Computed values

formula & symmetry & functional & result \\
\hline
RbK3Au2As2 & Pm & r2SCAN+SOC & spin-splitting energy ΔE (VB) 0.00 meV; conduction band spin-splitting energy 0.00 meV; conduction-band spin-splitting coefficient α 0.25 eV Å \\
C$_{12}$H$_{12}$Cl$_3$N$_2$Sb & P-1 & HSE06 & computed minimum direct band gap 3.68 eV; computed fundamental gap including spin–orbit effects 3.66 eV; computed smallest direct gap including spin–orbit coupling (SOC) 3.66 eV \\
KLa(SO$_4$)$_2$·H$_2$O & P3$_2$21 & r2SCAN & bandgap (r2SCAN, SOC not included) 5.32 eV \\
SrCaZnAl & F-43m & r2SCAN & electronic density of states at the Fermi level N(E$_F$) 0.61 per eV per atom \\
Ba2BiGa11O20 & Cm & r2SCAN & bulk elastic modulus 99 GPa \\
Y$_2$GaAl & P2$_1$/m & r2SCAN & electronic density of states at the Fermi level N(E$_F$) 0.58 per eV per atom \\
Mn$_2$IBr$_3$ & P-3m1 & r2SCAN+U+rVV10 & average Bader charge of Mn 1.32 e; average Bader charge of I -0.58 e; average Bader charge of Br -0.69 e \\
La$_2$Pd$_5$Zn & I4mm & r2SCAN & bare Drude plasma energy 2.60 eV; energy of the lowest-lying plasmon 11.22 eV; −ε′/ε″ (633 nm) 0.05; percentage of solar radiation absorbed by an opaque slab 47 %; luminous transmittance of a 10 nm thick film 33 %; spectral extent of optical hyperbolicity 0.00 eV \\
Ra2Cu3O4Br2 & I4/mmm & r2SCAN & μ_O 0.07 μ_B \\
SnTe$_2$ (tin ditelluride) & P2$_1$/m & r2SCAN+rVV10 & electronic density of states at the Fermi level N(E$_F$) 0.20 per eV per atom \\
CoSi$_4$ & I4/mmm & r2SCAN & d$_{NN}$(Co–Si) 2.29 Å \\
Ag$_2$O (silver oxide) & Cmcm & r2SCAN & effective hole mass parallel to b 0.62 m0; m*$_h$,a 1.1 m0; c-axis hole effective mass 2.5 m0 \\